We ran PBEsol ΔSCF on r²SCAN+rVV10 geometries on a surface Zr atom (bonded to 6 O, and to O of the adsorbate; 1.6 Å below the adsorbate-free surface's top heavy atom) beside intact adsorbed MeCHO on ZrO2(-111) (monoclinic, hydroxylated, bridging OH at 4.5 nm⁻²) (coverage 0.75 per nm²) (remark: its lab check passed, but had no case like this; a bond of the surface opens; less sure for a transition metal in a compound) and found that its Zr 3d5/2 core-level shift with respect to the substrate line is -0.04 eV. We ran HSE06 on r²SCAN geometries on a Ga atom (bonded to 5 O; 3.78 Å from the defect) at interstitial H (charge +1; as a hydroxyl; nearest metals Ga at 2.4 Å, Zn at 2.6 Å, Zn at 2.7 Å, In at 2.7 Å and Ga at 3.0 Å) in a-In–Ga–Zn–O with cation ratio In:Ga:Zn = 2:1:3 (remark: such values missed their lab check; a learned potential made the glass) and found that its C_Q(⁷¹Ga) is 9.7 MHz. When a substitutional tungsten impurity at the gallium site in rhombohedral ZnInGaO4 (R3m) (ordered model, charge +3, no free-carrier scattering, 1e20 defects/cm³) is calculated with r²SCAN + T-matrix and Boltzmann transport (remark: this method missed its lab check on dopants that give free carriers; the real, disordered material conducts heat much less well), the mean inverse phonon lifetime at 1 THz from the defect mass difference alone is 0.30 ns⁻¹ and the mean inverse phonon lifetime at 1.5 THz from the defect mass difference alone is 2.1 ns⁻¹. We ran dielectric-dependent r²SCAN hybrid on r²SCAN geometries on interstitial O at the Ga core of the perfect 60° dislocation in GaAs (F-43m) (Burgers vector 1/2⟨110⟩, line along ⟨110⟩, glide plane (111), core structure: glide set, with a 5/7 ring and a single period, one defect per 16.0 Å of line) (remark: the same calculation in r2SCAN missed its lab check in Si) and found that its binding energy to the dislocation in charge state 0 (positive = attractive) is 2.34 eV. We ran binary-encounter-Bethe (BEB) theory on G0W0 levels//ωB97X-D3(BJ) on gaseous Ti(OiPr)4 (name: tetraisopropoxotitanium (TTIP)) (remark: not checked against measurements) and found that its electron-impact ionization rate constant (Maxwellian EEDF, T_e = 2 eV) is 8.7e-16 m³/s, its electron-impact ionization rate constant (Maxwellian EEDF, T_e = 3 eV) is 7.8e-15 m³/s, its electron-impact ionization rate constant (Maxwellian EEDF, T_e = 5 eV) is 5.5e-14 m³/s and its electron-impact ionization rate constant (Maxwellian EEDF, T_e = 10 eV) is 3e-13 m³/s. When Hf on Al's site in wurtzite AlN (P63mc) (charge 0, spin 1/2, about Cs symmetry, nucleus: Al with 4 N at 1.87 to 1.90 Å, 5.33 Å from the atom with the most spin, mean of 2 alike) is calculated with HSE06 hybrid DFT (remark: the isotropic part lacks core polarization), the isotropic hyperfine parameter a for ²⁷Al is 24.3 MHz and the b(²⁷Al) = (A_∥ − A_iso)/2 is 1.19 MHz. We ran RPBE//rev-vdW-DF2 on the reaction NiCp(NO)(g) + SiH4(g) → NiSi(s) + 4/5 CpH(g) + CO(g) + 3/5 H2(g) + NH3(g) (remark: this method missed its lab check, putting depositions too far uphill) and found that its reaction energy (electronic) is -2.61 eV, its Gibbs free energy change at 200 °C for gaseous reactants and products each at 1 bar is -3.44 eV, its Gibbs free energy change at 300 °C for gaseous reactants and products each at 1 bar is -3.64 eV and its Gibbs free energy change at 400 °C for gaseous reactants and products each at 1 bar is -3.84 eV. When a substitutional copper impurity at the tin site in rutile SnO2 (charge 0, spin 3/2, about C2v symmetry, nucleus: O with 1 Cu at 2.08 Å and 2 Sn at 2.22 Å, 2.08 Å from the atom with the most spin) is calculated with r²SCAN on HSE06 geometries (remark: the ground state is unsure; in a test radical the isotropic part was over 25% off the all-electron value), the ¹⁷O isotropic hyperfine coupling constant is -43.0 MHz and the ¹⁷O anisotropic HFCC A_aniso (A∥ = A_iso + 2A_aniso) is -30.8 MHz. We ran r²SCAN+rVV10 on the band of the Si-Cl stretch of Cl bonded to Si (mixed with the motion of the slab's own bonds; rock of SiH3 bonded to Si; one mode per cell) at the reacting site after the step SiH3Cl(g) → SiH3* + Cl* (at the two atoms of one dimer (bare Si and bare Si)) on Si(001)-(2×1) slab with the remaining surface sites passivated by hydrogen (2.4 nm² cell) (remark: the product may have lower forms) and found that its band position (harmonic approximation) is 502 1/cm. We ran HSE06 (partly with r²SCAN force constants) + T-matrix and Boltzmann transport on Pb on Ga's site in β-Ga2O3 (C2/m) (octahedral Ga site, charge +1, no free-carrier scattering, 1e20 defects/cm³, averaged over directions) (remark: the same calculation in r2SCAN missed its lab check on dopants that give free carriers; the defect's scattering is probably a little low) and found that its lattice thermal conductivity at 300 K with a boundary scattering length of 20 nm is 4.93 W/m·K, its lattice thermal conductivity at 300 K with a boundary scattering length of 100 nm is 7.27 W/m·K and its lattice thermal conductivity at 300 K with a boundary scattering length of 1000 nm is 10.4 W/m·K. We ran rev-vdW-DF2 on the surface reaction CH3CCHCCH2* → CH2CCH* + CH3C* on θ-phase CuAl2(101) (Al/Cu termination) (remark: not checked against measurements) and found that its reaction energy with each species adsorbed separately is 0.76 eV. We ran HSE06 ΔSCF on r²SCAN+rVV10 geometries on a C atom (bonded to 2 H, C and Al; one of 3 alike) of intact adsorbed AlEt3 on clean MgO(100) (coverage 0.71 per nm²) (remark: not checked against measurements) and found that its carbon 1s core-electron binding energy shift (ΔCEBE) from C bonded to 2 H, C and Al in an isolated Al(C₂H₅)₃ molecule is -1.70 eV. When layered hexagonal (held flat) GaN with Mg on 37.5% of the cation sites and W on 12.5% of the cation sites (stress-free, one quasi-random Ga24Mg18W6N48 cell) is calculated with HSE06 on r²SCAN+rVV10 geometries (remark: not checked against measurements; an electronic state is unsure), the valence band top measured from that of the wurtzite phase, using anion alignment is -0.16 eV and the conduction band minimum relative to that of the wurtzite phase, anion-aligned is -0.31 eV. We ran r²SCAN+rVV10 on the reaction O-SiHCl2* + N2O → O-SiCl2(OH)* + N2 (oxidant's insertion; following O-H* + SiHCl3 → O-SiHCl2* + HCl; the grafted Si is bonded to one O of the surface) on low-cristobalite SiO2(101) carrying 4.9 single (Q³) SiOH groups per 100 Å² (1.63 nm² cell) and found that its ΔZPE (adsorbed reactants → transition state) is -0.10 eV, its zero-point vibrational energy (ZPVE) correction to the transition state energy with respect to the isolated reactants is -0.08 eV, its ZPE correction to the pre-reaction adsorption energy is 0.02 eV and its ΔZPVE from isolated reactants to isolated products is -0.01 eV. We ran rev-vdW-DF2//r²SCAN+rVV10 on the ligand transfer F* + SiCl3(CH3) → Cl* + SiFCl2(CH3), which hands Cl to a top In atom (originally bonded to 6 F) on InF3(01-12) facet (1.17 nm² cell) (remark: not checked against measurements) and found that its lowest bound-state energy found, referenced to the separated reactants is -1.23 eV and its energy of the separated products relative to the most strongly bound state found is 0.42 eV. When a bilayer of GaSe-type GaInTe2 (Te-Ga-In-Te from the bottom) in AbbA CaaC stacking (sites lettered from the bottom, anions in capitals) is calculated with HSE06 on r²SCAN+rVV10 geometries (remark: not checked against measurements), the calculated VBM–CBM gap is 1.55 eV.